Calculated properties

clean NiAl(110) surface, C atom (bonded to 2 H, C and S) of intact adsorbed BuSH, coverage 1.08 per nm² | r2SCAN on r2SCAN+rVV10 geometries | ground-state Bader charge of C -0.13 e | Bader charge on core-ionised C, counting the hole's positive charge -1.07 e | adsorbate's uptake of Bader electrons in response to core ionisation (overstates the charge transfer) 0.60
monoclinic HfO<sub>2</sub>(-111) hydroxylated to 2.3 bridged and 2.3 terminal OH groups/nm², C atom (bonded to 2 H, C and Zn, and to Hf of the surface) of intact adsorbed ZnEt2, coverage 0.76 per nm² | r2SCAN on r2SCAN+rVV10 geometries | ground-state Bader charge of C -0.44 e | Bader charge on core-ionised C, counting the hole's positive charge -1.18 e | adsorbate's uptake of Bader electrons in response to core ionisation (overstates the charge transfer) 0.22
dried amorphous SiO2, with strained, exposed Si and 1.4 free OH per nm², C atom (in C2H5S; bonded to 2 H, C and S) of reacted EtSH (split into C2H5S (on Si) and H (on O)), coverage 0.69 per nm² | r2SCAN on r2SCAN+rVV10 geometries (remark: one small patch, and a learned potential made the glass; the surface is metastable, as it has a lower form; other products may be lower) | ground-state Bader charge of C -0.03 e | Bader charge on core-ionised C, counting the hole's positive charge -1.04 e | adsorbate's uptake of Bader electrons in response to core ionisation (overstates the charge transfer) 0.15
(OH + H)/Si(100)-(2×1) (one pair per dimer, all OH on one side of the row), C atom (bonded to 3 H and C; one of 3 alike) of intact adsorbed AlEt3, coverage 0.85 per nm² | r2SCAN on r2SCAN+rVV10 geometries | ground-state Bader charge of C -0.01 e | Bader charge on core-ionised C, counting the hole's positive charge -1.09 e | adsorbate's uptake of Bader electrons in response to core ionisation (overstates the charge transfer) 0.07 | spread of initial-state C 1s binding-energy shifts over like sites (maximum minus minimum) 0.09 eV
bare Mo(110), C atom (bonded to 2 C, and to 3 Mo of the surface; one of 2 alike) of intact adsorbed 3-hexyne, coverage 0.89 per nm² | r2SCAN on r2SCAN+rVV10 geometries | ground-state Bader charge of C -0.65 e | Bader charge on core-ionised C, counting the hole's positive charge -1.33 e | adsorbate's uptake of Bader electrons in response to core ionisation (overstates the charge transfer) 0.92
amorphous Al2O3 with 7.2 OH per nm², C atom (bonded to 2 F, and to O and Al of the surface) of intact adsorbed CF2, coverage 0.90 per nm² | r2SCAN on r2SCAN+rVV10 geometries (remark: one small patch, and a learned potential made the glass; the surface is metastable, as it has a lower form; at best metastable, as a reacted form is lower; a bond of the surface opens) | ground-state Bader charge of C 1.17 e | Bader charge on core-ionised C, counting the hole's positive charge 0.58 e | adsorbate's uptake of Bader electrons in response to core ionisation (overstates the charge transfer) 0.77
clean RuAl(110) surface, C atom (bonded to H, C and S, and to Ru of the surface; one of 2 alike) of intact adsorbed thiophene, coverage 1.00 per nm² | r2SCAN on r2SCAN+rVV10 geometries (remark: at best metastable, as a reacted form is lower) | ground-state Bader charge of C -0.33 e | Bader charge on core-ionised C, counting the hole's positive charge -1.06 e | adsorbate's uptake of Bader electrons in response to core ionisation (overstates the charge transfer) 0.90 | spread of initial-state C 1s binding-energy shifts over like sites (maximum minus minimum) 0.11 eV
Ru(0001) with 1 ML of H in fcc sites, C atom (bonded to 2 H and 2 C; one of 2 alike) of intact adsorbed 3-hexyne, coverage 0.99 per nm² | r2SCAN on r2SCAN+rVV10 geometries (remark: at best metastable, as a reacted form is lower; a bond of the surface opens) | ground-state Bader charge of C 0.08 e | Bader charge on core-ionised C, counting the hole's positive charge -1.08 e | adsorbate's uptake of Bader electrons in response to core ionisation (overstates the charge transfer) 0.56 | spread of initial-state C 1s binding-energy shifts over like sites (maximum minus minimum) 0.19 eV
InGaZnO<sub>4</sub> (amorphous, bare surface), C atom (in C6H18N3Si; bonded to 3 H and N; C-N 1.48 Å) of reacted SiH(NMe2)3 (split into C6H18N3Si (on O and Zn) and H (on Ga)), coverage 0.86 per nm² | r2SCAN on r2SCAN+rVV10 geometries (remark: one small patch, and a learned potential made the glass; other products may be lower) | ground-state Bader charge of C 0.27 e | Bader charge on core-ionised C, counting the hole's positive charge -0.79 e | adsorbate's uptake of Bader electrons in response to core ionisation (overstates the charge transfer) 0.13
clean W(110), C atom (in C2H6Al; bonded to 3 H and Al) of reacted AlMe2Cl (split into C2H6Al (on W) and Cl (on W)), coverage 0.88 per nm² | r2SCAN on r2SCAN+rVV10 geometries (remark: other products may be lower) | ground-state Bader charge of C -0.78 e | Bader charge on core-ionised C, counting the hole's positive charge -1.35 e | adsorbate's uptake of Bader electrons in response to core ionisation (overstates the charge transfer) 0.74
bare Ir(111), C atom (bonded to H and 2 C, and to Ir of the surface) of intact adsorbed (1,3-cyclohexadiene)(methylcyclopentadienyl)iridium, coverage 0.98 per nm² | r2SCAN on r2SCAN+rVV10 geometries (remark: partly dissociated, with a bond stretched by over 18%) | ground-state Bader charge of C -0.08 e | Bader charge on core-ionised C, counting the hole's positive charge -1.05 e | adsorbate's uptake of Bader electrons in response to core ionisation (overstates the charge transfer) 0.91
4H-CSi, missing carbon atom paired with nitrogen at the carbon position (VC–NC), 4H polytype, charge -1, on the C site with 4 Si at 1.89 Å and the C site with 4 Si at 1.88 to 1.90 Å | r²SCAN | mean Bader charge per atom for 2 C atoms lying 3.6 Å from the defect center -2.76 e | net Bader charge of one carbon atom located 3.8 Å from the centre of the defect -2.74 e | mean Bader charge per atom for 2 C atoms lying 4.0 Å from the defect center -2.69 e | mean Bader charge per atom for 2 C atoms lying 4.3 Å from the defect center -2.75 e | mean Bader charge per atom for 2 C atoms lying 4.4 Å from the defect center -2.74 e | net Bader charge of one carbon atom located 4.7 Å from the centre of the defect -2.70 e